Computed values

At the the study of a defect in DD-RSH-CAM (with r²SCAN's lattice and size correction) level, the point defect Zn(i) in cubic PdSi64 (P-43m) shows a depth of the defect donor level below the conduction band edge (DD-RSH-CAM functional) of 0.39 eV and a deepest defect level from the nearest band edge (DD-RSH-CAM) of 0.51 eV.
According to the study of a defect in DD-RSH-CAM (with r²SCAN+rVV10's lattice and size correction), the point defect Zn(i) in monoclinic tritin octafluoride (P2_1/c) has a depth of the defect donor level below the conduction band edge (DD-RSH-CAM functional) of 2.94 eV and a deepest defect level from the nearest band edge (DD-RSH-CAM) of 2.94 eV.